Simulation summary

When GaAl2P3 in Imm2 (+3% biaxial strain in the (001) plane) is calculated with PBEsol+D3(BJ), the computed Eg is 1.12 eV. When TaAu2Cu in P4mm is calculated with r2SCAN, the density of states N(E) averaged over approximately EF ± 0.2 eV is 0.590 states/eV per atom, the isotropically averaged Drude plasma energy is 5.971 eV, the Drude ħω_p (ab-plane component) is 6.598 eV, the c-axis Drude plasma frequency is 4.457 eV, the product of resistivity and electron mean free path, averaged over directions is 9.115 10⁻¹⁶ Ω m² and the ρλ perpendicular to the c-axis is 7.588 10⁻¹⁶ Ω m². When ScSb2Se2S2Br in C2/m (-1% uniaxial strain along [010]) is calculated with r²SCAN+D3(BJ), the frequency of the lowest Γ-point optical mode (negative values denote imaginary frequencies) is 41.78 cm-1. We ran r²SCAN+D3(BJ) on Cd3Hg2S5 in R3m (-1% uniaxial strain along [0001]) and found that its atomic volume is 25.2 Å^3/atom. When CsHO in Cmc21 is calculated with PBEsol, the atomic volume is 17.5 Å^3/atom. We ran r2SCAN on SrYAu2Zn2 in P-3m1 and found that its ΔEf is -0.69 eV/atom. We ran vdW-DF3-opt1 on LaScCu2 in Fm-3m and found that its atomic volume is 20.1 Å^3/atom. When LiZn2GaPb in I-4m2 (on the lattice of LiZn2GaAl) is calculated with r2SCAN, the mean nearest-neighbor separation is 2.555 Å and the ⟨d⟩ from the Pb site to its 8 NNs is 2.677 Å. When Nb3Co4Cu in I4/mmm is calculated with MACE-MPA-0 (machine-learned potential), the Hill shear modulus is 57.21 GPa, the isotropic Young's modulus in the Voigt–Reuss–Hill (VRH) scheme is 156.4 GPa, the elastic stiffness coefficient c11 is 264.8 GPa, the elastic stiffness coefficient c12 is 115.7 GPa, the elastic stiffness coefficient c13 is 199.0 GPa and the elastic stiffness coefficient c33 is 265.4 GPa. When LaScP2 in P4/mmm is calculated with HSE06, the ΔEf is -1.55 eV/atom. We ran vdW-DF-C09 on MgZrCu4 in F-43m (remark: doubtful: it includes the strain energy of another functional's geometry) and found that its ΔEf is -0.16 eV/atom. We ran r2SCAN on SrPdO3 in C2/m (-1% biaxial strain in the (010) plane) and found that its lattice constant a is 9.577 Å, its cell parameter along the b axis is 5.471 Å, its unit-cell parameter c is 5.282 Å, its density ρ is 5.998 g/cc, its mean nearest-neighbor separation is 2.099 Å and its min. Pd–1NN distance is 1.993 Å.